Computed values

SrCaSn2O6 [Fm-3m] by PBE+D3 => mean electron effective mass 0.17 electron masses
WN2 [P63/mmc], (11-20) surface, 5.8 Å film by PET-OMat-S (machine-learned potential) => surface energy 3.17 J/m²
Ti2CN [R-3m, no. 166], neutral N vacancy (VN), 28-atom cell by LDA => density of states within about 0.4 eV of the Fermi level 0.292 states/eV per atom
NaLi2C3 [Imm2, no. 44] by GGA-PBEsol => hole mass (harmonic mean over directions) 2.560 m_e, shear modulus (Hill average) 15.35 GPa, Young's modulus (Hill average) 39.57 GPa, highest zone-centre vibration of the computed cell 1904 cm⁻¹, energy of mixing from LiC and NaC in the Immm structure 41.20 meV/atom, Poisson's ratio (Hill average) 0.289
β-Ge3N4 [P63/m], neutral Ge vacancy, 28-atom cell, Ge-rich by r²SCAN (remark: doubtful: it includes the strain energy of another functional's geometry) => formation energy 9.28 eV
AuCuSb2 [P-3m1, no. 164], Ag at the Cu position (AgCu), 1 in 9 by GGA-PBEsol (remark: doubtful: the k-mesh, or the interpolation on it, may be too coarse) => density of states within about 0.4 eV of the Fermi level 0.402 states/eV per atom
(11-20)-oriented Zn5Se4Te surface [R3m, no. 160], 4.0 Å film by LDA => mean distance to the nearest neighbour 2.364 Å, distance between the film's outermost nuclei 2.845 Å, shortest distance between two atoms 2.341 Å
Zr2NbMoC4 [P-1, no. 2] by GGA-PBE => density of states within about 0.4 eV of the Fermi level 0.358 states/eV per atom
(0 1 0)-oriented YSc3InN5 surface [Imm2, no. 44], 9.2 Å film by r²SCAN => ionization potential 3.85 eV
MoVS2Te2 [P3m1, no. 156], neutral Te vacancy (Vac_Te) (next to 3 Mo), 24-atom cell, from the pure elements by SevenNet-0 (machine-learned potential) (remark: doubtful: it includes the strain energy of another functional's geometry) => formation energy 1.46 eV
La2C3 [I-43d], neutral C interstitial, 40-atom cell, La-rich by GGA-PBE => formation energy 3.00 eV
AgLiTa2O6 [R3], Pb substituting for Li, 1 in 4 by GGA-PBE => lattice constant a 5.560 Å, lattice constant c 13.95 Å, mean distance from the doped site to its 6 nearest neighbours 2.611 Å, change in volume per atom 4.711 %